At the r2SCAN+rVV10 with HSE06 band edges level, YPO4(110) (I41/amd) on top of LaP(100) (Fm-3m) shows a barrier height for holes going from YPO4 to LaP of -4.55 eV and a barrier height for electrons going from LaP to YPO4 of 3.25 eV.
According to r2SCAN+rVV10, Fd-3m NdMg2(111) on P42/nmc HfO2(101) has a d_min (film–substrate) of 2.04 Å and an interface dipole barrier of -0.378 eV.
According to the RPA on formation and cohesion (on r2SCAN's orbitals), Ta2ZrN (P4/nmm) has an E_coh (RPA) of 7.60 eV per atom.
At the r2SCAN+rVV10 level, P-31c Ti3O(0001) on F-43m GaSb(111)A (remark: this method failed a lab check: work of separation) shows a work of separation of 2.80 J/m^2.
At the r2SCAN+rVV10 level, Fd-3m YIr2(100) on Fm-3m ScB12(100) shows a work of separation of 4.26 J/m^2, a d_min (film–substrate) of 2.05 Å and a junction contact potential of -1.86 eV.
At the r2SCAN+rVV10 with HSE06 band edges level, a film of Ru(0001) on β-YF3-structured YF3(111) shows an electron Schottky barrier of 4.14 eV.
According to r2SCAN+rVV10, Ti8C5(01-12) (R-3m)/InGaAs2(100) (P-4m2) [zincblende (110)] (remark: this method failed a lab check: work of separation) has a work of separation of 1.96 J/m^2.
According to r2SCAN+rVV10 with HSE06 band edges, MoTe2(0001) (P63/mmc) on top of ZnO2H2(010) (P212121) has a barrier height for holes going from MoTe2 to ZnO2H2 of 2.20 eV and a barrier height for electrons going from ZnO2H2 to MoTe2 of -1.51 eV.
At the r2SCAN+rVV10 level, a film of Pt(111) on M′-fergusonite-structured YTaO4(−111) (remark: this method failed a lab check: a work of adhesion's change between two substrates) shows a work of separation of 1.09 J/m^2, an adhesion work (no more than twice the surface energy of the metal) of 1.09 J/m^2 and a θ_c of 119 degrees.
According to r²SCAN, CoNiSi4 (R-3m) has a ΔE_f of -0.42 eV per atom.
According to r2SCAN+rVV10, YCo5(0001) (P6/mmm)/AcH2(111) (Fm-3m) has a work of separation of 2.49 J/m^2, a d_min (film–substrate) of 1.68 Å and a junction contact potential of 2.30 eV.
According to r2SCAN+rVV10, Sb2Te2Se(0001) (R-3m)/Ge(111) (Fd-3m), fit 2 has a work of separation of 0.657 J/m^2, a d_min (film–substrate) of 2.78 Å and an interface dipole barrier of -0.449 eV.
According to r²SCAN, Nb7Zr (R-3m) has a ΔE_f of 0.04 eV per atom.
According to a dielectric-dependent hybrid + spin-orbit coupling, SrHfO3/PbHfO3 on KTaO3(001) (remark: this method failed a lab check: barrier for electrons) has a barrier height for electrons going from SrHfO3 to PbHfO3 of -2.06 eV.
At the r2SCAN+rVV10 with HSE06 band edges level, the Hf2S(10-12) (P63/mmc)/ZrO2(11-1) (P21/c) interface (remark: this method failed a lab check: a barrier's change between two metals on one substrate) shows an electron Schottky barrier of 1.12 eV and a hole Schottky barrier of 4.08 eV.
According to r2SCAN+rVV10 with HSE06 band edges, I41/amd YSi2(101) on P63mc ZnO(11-20) (remark: this method failed a lab check: a barrier's change between two metals on one substrate) has an electron Schottky barrier of -0.0783 eV and a hole Schottky barrier of 2.60 eV.
According to r2SCAN+rVV10, Ta2GaC(0001) (P63/mmc)/Hf2Si(101) (I4/mcm) has a work of separation of 4.11 J/m^2, a d_min (film–substrate) of 2.61 Å and a junction contact potential of 1.58 eV.
According to r2SCAN+rVV10, Ni2In3(0001) (P-3m1)/GaP(111)B (F-43m) (remark: this method failed a lab check: work of separation) has a work of separation of 1.72 J/m^2.
At the r2SCAN+rVV10 level, AgCl(110) (Fm-3m)/BAs(110) (F-43m) shows a work of separation of 0.938 J/m^2, a d_min (film–substrate) of 1.88 Å and an interface dipole barrier of 0.437 eV.
At the r2SCAN+rVV10 level, a film of Ce(001) on anti-CdI2-structured Ta2C(01−12) shows a work of separation of 3.38 J/m^2, an adhesion work (no more than twice the surface energy of the metal) of 2.92 J/m^2, a θ_c of 0 degrees and an interfacial separation of 1.90 Å.
At the r²SCAN level, amorphous SiO2/HfO2 with a mixed-oxide dipole layer (50% Ce, 50% Yb) (remark: a learned potential made the glass) shows a threshold voltage shift of -0.383 V, a Δt (thickness added to the stack) of 2.76 Å and an energy per cation relative to the crystalline oxide of 0.322 eV.
According to r2SCAN+rVV10, Pt2Si3(0001) (P63/mmc)/CaMg2As2(0001) (P-3m1) has a d_min (film–substrate) of 2.44 Å.
At the r2SCAN+rVV10 level, TaB(010) (Cmcm)/AlP(110) (F-43m) shows a d_min (film–substrate) of 2.44 Å and an interface dipole barrier of -0.787 eV.
At the r2SCAN with HSE06 band edges level, HfO2 with a WZr metal gate (remark: a learned potential made the glass; doubtful) shows a hole Schottky barrier of 4.35 eV.